Simulation summary

Q: What does r2SCAN give for FeCo₅ [P6̄2m]?
A: The net spin moment is 1.92 Bohr magnetons per atom.